DFT results

An N atom (in C4H12N2Sb; bonded to 2 C and Sb; one of 2 alike) of the adsorbed product of the step O-H* + Sb(NMe2)3 → O-Sb(NMe2)2* + HNMe2 on hydroxylated α-cristobalite SiO₂(101) (single silanols, 4.9 OH/nm²) (areal coverage of 0.61 per square nanometer) was studied in HSE06 ΔSCF on r²SCAN+rVV10 geometries (remark: not checked against measurements; the product may have lower forms; less sure, as electrons probably drifted into a level that the hole pulls down), where its core-level N 1s binding-energy shift (relative to N bonded to 2 C and Sb in gaseous Sb(NMe2)3) equals 0.54 eV. The reaction Br* + H* → HBr (ligand's removal by adsorbed hydrogen; following HBr → Br* + H*) on bare Co(0001) (0.84 nm² cell) was studied in transition-state theory on r²SCAN+rVV10 (remark: not checked against measurements; a higher saddle may lie on the way; a lower path may exist; the products lie above the transition state), where its log₁₀ of the first-order rate constant for barrier crossing at 100 °C, in s⁻¹ equals -15.5, its log₁₀ of the first-order rate constant for barrier crossing at 200 °C, in s⁻¹ equals -9.2, its log₁₀ of the first-order rate constant for barrier crossing at 300 °C, in s⁻¹ equals -5.0 and its log₁₀ of the first-order rate constant for barrier crossing at 400 °C, in s⁻¹ equals -2.1. Within PBEsol on r²SCAN geometries, a neutral Al-site vacancy in RhAl (#221) (chemical-potential range limited by precipitation of the pure elements or by vacancies forming spontaneously, without other compounds as competing phases) (remark: not checked against measurements) is found to have an E_f (Rh-rich) of 0.05 eV and an E_f (Al-rich) of 1.98 eV. Within DD-PBE0 on HSE06 geometries, Zr on Hf's site next to a vacancy of O in monoclinic HfO2 (P21/c) (charge -1, spin 1/2, on the O site with 4 Hf at a mean 2.20 Å, about C1 symmetry, nucleus: Hf with 6 O at 2.02 to 2.28 Å, 3.28 Å from the atom with the most spin) (remark: hardly checked against measurements for such a metal; the orbital term is left out, and may be large; the isotropic part lacks core polarization) is found to have an isotropic hyperfine coupling constant of ¹⁷⁷Hf of -4.03 MHz and a ¹⁷⁷Hf dipolar HFC A_dip (A∥ = A_iso + 2A_dip) of -2.64 MHz. Within rev-vdW-DF2 on r²SCAN+rVV10 geometries, one Zn atom on free-standing monolayer 1H-MoS2 with O in place of both S atoms of one column (remark: the same calculation in r2SCAN+rVV10 missed its lab check) is found to have an E_bind at the most favourable binding site, free-atom reference, positive when bound of 0.22 eV, an energy at the penetration transition state, referenced to the free atom of 5.11 eV, an energy at the most stable site relative to an adatom on the pristine sheet of -0.07 eV and an ETS for penetration vs. adatom on the pristine sheet of 5.27 eV. Diffusion of the S_Si-V_Si complex in 4H-SiC (path: the lowest for long-range travel within one plane, charge +1) was studied in r2SCAN (remark: a rival form or path lies close; not checked against measurements), where its migration volume ΔVm = ∂Em/∂P equals 7.8 Å³. Within r²SCAN+rVV10, the reaction Zr(OCH3)2* + F* + Si(CH3)3(OCH3)(g) → Zr(OCH3)3* + SiF(CH3)3(g) at a top Zr atom (originally bonded to 6 F; already out on the surface, 6.4 Å from its lattice site) on fluorinated m-ZrO₂(-111), F areal density 18.0 × 10¹⁴ cm⁻² (on a reconstructed surface, cell area 1.33 nm²) (remark: not checked against measurements; includes a rearrangement of the surface; the surface has many rebuilt forms, and lower ones may exist; the surface is metastable, as it has a lower form) is found to have a reaction energy of the ligand's uptake of -0.28 eV. Re at the Al position in wurtzite AlN (charge -1, spin 5/2, about C3v symmetry, nucleus: Al with 4 N at 1.88 to 1.90 Å, 5.3 Å from the atom with the most spin, mean of 6 alike) was studied in DD-PBE0 on HSE06 geometries (remark: the isotropic part lacks core polarization), where its isotropic component of the aluminum-27 hyperfine interaction equals 1.43 MHz and its b(²⁷Al) = (A∥ − A_iso)/2 equals 0.19 MHz. Within LAK on r²SCAN geometries, a Ga atom (with a share of the trapped electrons; neighbours O at 1.87, 1.89 and 1.91 Å; nearest metal In at 2.74 Å; 1.62 Å from the defect) at an O vacancy (charge 0; the missing O was bonded to 1 In and 2 Ga; nearest metals Ga at 1.6 Å, Ga at 2.1 Å, In at 2.2 Å, Ga at 3.0 Å and Ga at 3.3 Å) in amorphous oxide of In and Ga in the atomic ratio 1:5 (remark: such values missed their lab check; a learned potential made the glass) is found to have a ⁷¹Ga quadrupolar coupling constant C_Q of 24.6 MHz and an EFG asymmetry parameter η of 0.23. the aqueous cleavage of the Si-O bond of Si(CH3)2(OH)-OSi(OH)3 (a cluster model of a low-k organosilicate) by H2PO4⁻ (3 further explicit waters, etchant at 1 mol/L, associative path) was studied in PBE0-D3(BJ)/SMD//B3LYP-D4 (remark: this method missed its lab check), where its complexation free energy at 25 °C (reactant complex minus separated reactants) equals -17.9 kJ/mol, its Gibbs energy change from the separated reactants to the first intermediate (adduct) at 25 °C equals 80.5 kJ/mol, its Gibbs energy ΔG of transition state 2 (transfer of hydrogen) relative to the infinitely separated reactants at 25 °C equals 88.4 kJ/mol, its G_rel of intermediate 2 (adduct, 25 °C, reference: reactants at infinite separation) equals 70.7 kJ/mol, its G(TS3) − G(separated reactants) at 25 °C for Si–O bond breaking with 2 H transfers equals 85.4 kJ/mol and its free energy of the product complex with respect to the isolated reactants at 25 °C equals -6.7 kJ/mol. The band of the symmetric Si-Cl stretch of Cl bonded to Si (mixed with the skeletal bend at Si bonded to two Cl, O and Si; the 3rd highest in wavenumber of 3 such; one mode per cell) at the reacting site before the step O-H* + O-Si(SiCl3)Cl2* → (O)2Si(SiCl3)Cl* + HCl (earlier: Si2Cl6 binds at O-H and loses Cl as HCl; SiCl3 = trichlorosilyl) on amorphous InGaZnO4 with 6.9 OH per nm² (1.2 nm² cell) was studied in PBEsol (remark: one small patch, and a learned potential made the glass), where its average length of the bonds undergoing the stretching vibration equals 2.060 Å. The reaction CH3* + H* → CH4(g) (recombinative desorption) at two top atoms that face each other across a trough (Si-CH3 and Si-H) on otherwise hydrogen-terminated Si(110) surface (periodic surface cell, 1.25 nm²) was studied in HSE06-D3(BJ)//r²SCAN+rVV10 with a ωB97M-V cluster correction (remark: r2SCAN+rVV10 missed its lab check on barriers), where its Ea from the start of the path equals 3.26 eV. An In atom (bonded to 5 O; to 6 O without the defect; 3.78 Å from the defect) at an O vacancy holding one H (charge +1; as H on metal; the missing O was bonded to 3 In and 1 Zn; nearest metals In at 2.1 Å, Zn at 2.4 Å, In at 2.6 Å, In at 2.7 Å and In at 3.0 Å) in amorphous oxide of In and Zn in the atomic ratio 2:1 was studied in HSE06 on r²SCAN geometries (remark: such values missed their lab check, which had only other elements; a learned potential made the glass; includes a lasting rearrangement of the glass), where its ¹¹⁵In C_Q equals 278 MHz. Within ωB97M-V//r²SCAN+rVV10, the ligand transfer O* + GeF4 → O-GeF3* + F*, which hands F to a top Mo atom (originally bonded to 6 O) on bare (010) face of alpha-phase MoO₃ (1.29 nm^2 surface supercell) (remark: not checked against measurements; the slab may be too thin) is found to have an adsorption energy before reaction (negative if bound) of -0.36 eV and an E(product) − E(separated reactants) of 0.42 eV. Within PBEsol, perovskite BaTiO₃ with 1 Ga_Ti and 1 Ta_Ti substitutions in 8 formula units (lowest-energy configuration found, zero stress, space group Cm, pseudocubic axes with a ≤ b ≤ c) (remark: not checked against measurements; the cell is polar, so this may be a frozen ferroelectric's response; includes local shifts around the defects) is found to have a point-charge polarization with formal ionic charges of 15.3 μC/cm². a regular Si-O bond near the interface of HfO2/nitrided SiO2 on Si(001) (1.4 Å into the amorphous SiO2 from interface 2, the first interface of SiO2 with HfO2, total charge 0, reaction: Si-O + H2O → Si-OH + H-O) was studied in HSE06 (remark: one path at one site in one model; not checked against measurements), where its energy of the transition state with respect to the neutral site plus free H₂O equals 1.00 eV and its ΔEFS vs. neutral site + H₂O(g) equals 0.59 eV. Ar at the Σ3 (112)[1-10] symmetric tilt grain boundary in bcc Mo (one solute atom per 0.73 nm²) was studied in PBEsol (remark: only its sign in r2SCAN was checked against measurements), where its change in Griffith work of interfacial separation per solute atom (Rice-Wang, negative if embrittling), solute kept at the site where cleavage finds it equals -6.55 eV. the antipolar Pbca phase of ZrO₂ with Al substituted on 12.5% of the cation sites and 3.12% of the O sites vacant for charge compensation (epitaxially strained to the (111) plane of the polar phase at 0% biaxial strain, in its own lowest-energy orientation, single Zr₂₈Al₄O₆₂ SQS) was studied in r²SCAN+rVV10, where its Q_Bader(Al), mean equals 2.59 e, its Q_Bader(Zr), mean equals 2.68 e and its Q_Bader(O), mean equals -1.38 e. Within BEEF-vdW on rev-vdW-DF2 geometries, an ordered monolayer of the thiol C6HF5S (R-SH → RS* + ½ H2, R = pentafluorophenyl) on pristine Ag(111) (Γ = 2.78 molecules nm⁻², 1/cell) (remark: this kind of calculation missed its lab check; without the metal adatoms that real thiolates bind; such changes were mostly too negative) is found to have a ΔΦ of 0.92 eV. P transport along the coincidence interface of Cu(111) with β-Si₃N₄(0001) (periodic interface cell with 9:1 surface cells, 0° between the lattices, Si₃N₄ strain -0.3% × -0.3%) was studied in RPBE (remark: the same calculation in r2SCAN missed its lab check; an idealized interface), where its migration energy of the substitutional phosphorus–copper vacancy complex along [-101] equals 0.89 eV and its migration energy of the substitutional phosphorus–copper vacancy complex along [1-21] equals 0.89 eV. A loss peak (mostly the scissor of NH2 bonded to Si) in the infrared difference spectrum (after less before, reacting groups only, field normal to the surface, 20 cm-1 line width) of the step N-H* + HfCl4 → N-HfCl3* + HCl on amorphous Si3N4 with 4.3 NH2 and 4.3 NH per nm² (1.2 nm² cell) was studied in r²SCAN+rVV10 (remark: not checked against measurements; one small patch, and a learned potential made the glass; the product may have lower forms), where its IR band strength lost per cell, taken as that of one line with the same peak amplitude equals 59 km/mol. Al on Ga's site next to B on Ga's site in wurtzite GaN (P63mc) (charge +1, Cs symmetry, local vibrational mode: the 10th highest of 10 found about its light atoms, in a phonon gap) was studied in r2SCAN (remark: its lab check passed, but had no case like this; further local modes may be missing), where its harmonic frequency equals 383 cm^-1. Within r²SCAN+rVV10, a Cl atom (bonded to 2 Ir of the surface) of the adsorbed product of the step MoCl4* → MoCl3* + Cl* (earlier: MoCl5 dissociates at its bond to Cl) on pristine Ir(111) (areal coverage of 0.98 per square nanometer) (remark: the product may have lower forms) is found to have a length of the shortest bond from chlorine to surface iridium of 2.44 Å, a d_max(Cl–Ir) to the surface of 2.45 Å and a height above the topmost non-hydrogen atom of the adsorbate-free surface of 2.1 Å. Within rev-vdW-DF2, the loss of one O atom from adsorbed RuOF₄ to the Ru(0001) surface, leaving RuF₄* and O*, at an aluminum precoverage of 13.8 atoms per nm² (cell cross-section 1.02 nm^2) (remark: this method missed its lab check on clean surfaces' barriers; no saddle, as the path falls straight to the products; further bonds break past the saddle; the top lies below the separated reactants or products) is found to have an E_max of the proposed path vs. gas-phase reactant of -7.87 eV. C at the Σ = 9 (114)[1-10] symmetric tilt grain boundary in fcc Rh (interstitially segregated, 0.82 solute atoms per square nanometre) was studied in LAK + Landauer transport (remark: the same calculation in r2SCAN missed its lab check on pure metals' clean boundaries; may not be converged), where its solute contribution to the specific grain boundary resistance equals 0.025 fΩ m², its area-specific resistance equals 0.424 fΩ m², its mean electron reflectivity equals 50.4 % and its Landauer G/A equals 1.187 ×10¹⁵ S/m². Within HSE06, the complex formed by substitutional Al and substitutional Be in cubic diamond (C) (charge +1, spin 1, about C3v symmetry, nucleus: C with 3 C at 1.50 to 1.52 Å and 1 Al at 1.96 Å, with the most spin, mean of 3 alike) is found to have a principal ¹³C hyperfine coupling constant of smallest magnitude of 17.1 MHz, a ¹³C hyperfine tensor eigenvalue with the second-largest absolute value of 17.8 MHz, a principal ¹³C hyperfine coupling constant of largest magnitude of 74.8 MHz and a core polarisation term of the ¹³C isotropic HFCC of -22.1 MHz. Within LC-ωPBE-D3(BJ)/SMD//B3LYP-D4, the aqueous cleavage of the Si-N bond of Si(OH)3-NHSi(NH2)3 (a cluster model of silicon nitride) by water (3 further explicit waters, in pure water, associative path) (remark: this method missed its lab check) is found to have a free energy of the product complex with respect to the isolated reactants at 25 °C of -19.9 kJ/mol. Within rev-vdW-DF2 with HSE06 band edges, interstitial Co in Al7BN8 (Cm) (an ordered alloy, with the pure elements as reservoirs) (remark: a lower state may be missing; not checked against measurements) is found to have a defect formation energy at mid-gap of 3.21 eV and an equilibrium charge state for a mid-gap Fermi level of 0.00 e. a RuAl(110)/FE-Hf₀.₅Zr₀.₅O₂(001) (Pca2_1)/RuAl(110) junction at zero bias (short circuit) (8 cation planes thick, ordered alloy, CsCl-type RuAl strained to fit the film, abrupt single-domain model, polarization counted from cubic fluorite, with 1/2 N added for each outermost cation at its top interface, polarized toward the top interface, at the interface that the polarization points toward) was studied in r²SCAN+rVV10 (remark: not checked against measurements), where its areal density of contacts between oxygen in the film and aluminum in the electrode equals 7.6 per nm², its min. contact length (film O to electrode Al) equals 1.81 Å, its avg. contact length, film O to electrode Al equals 1.93 Å, its areal density of contacts between nitrogen in the film and aluminum in the electrode equals 3.8 per nm², its min. contact length (film N to electrode Al) equals 1.85 Å and its avg. contact length, film N to electrode Al equals 1.92 Å. Within r²SCAN+rVV10, a hexagonal wurtzite Al₀.₆₇Sc₀.₃₃N(0001) slab between the Ti-terminated (111) surfaces of two TiN electrodes shorted together (8 cation planes thick, ordered alloy with zigzag chains of the rarer cation, rock-salt TiN strained to fit the film, abrupt single-domain model, polarized from bottom to top, with one N vacancy in the layer of cation plane 4 from the bottom, one per 55 Å², neutral cell) (remark: not checked against measurements; the electrode is strained by up to 5.6%) is found to have a minimum vacancy–scandium separation after structural relaxation of 2.10 Å and a minimum vacancy–aluminum separation after structural relaxation of 1.94 Å. Within ωB97M-V/SMD//B3LYP-D4, the second transition state in the aqueous cleavage of the Si-Si bond of Si(OH)3-SiH2PH2 (a cluster model of phosphorus-doped silicon) by HF (3 further explicit waters, etchant at 1 mol/L, associative path; at this point: Si-Si breaks) is found to have a WBI of the Si–Si bond to the leaving group of 0.29, an IAO-derived charge of the silicon center of 1.89 e and an IAO atomic charge on the departing Si atom of -0.15 e. He trapped at a vacancy of Ti in Ti₂AlC (#194) was studied in r2SCAN (remark: not checked against measurements; the lone vacancy reconstructs, with one Al atom moved from its own site to a site of Ti), where its base-10 logarithm of the number of vacancies per host atom needed to bind half of the helium atoms at 100 °C equals -25.7, its base-10 logarithm of the number of vacancies per host atom needed to bind half of the helium atoms at 400 °C equals -14.5 and its base-10 logarithm of the number of vacancies per host atom needed to bind half of the helium atoms at 800 °C equals -9.3.